Computed values

Within r2SCAN meta-GGA, an AlNbO4(111) slab (space group P2/c, no. 13) (terminated by O over O and O) is found to have an ESS − EV (filled surface states) of 0.25 eV and a half the trace of the surface stress tensor (tensile positive) of 3.0 N/m.
Within HSE06 hybrid DFT, O on N's site in CdGaON (space group Pca21) is found to have a (+1/0) level relative to the valence band maximum of 1.63 eV and a (+1/0) level's depth below the conduction band minimum of 0.02 eV.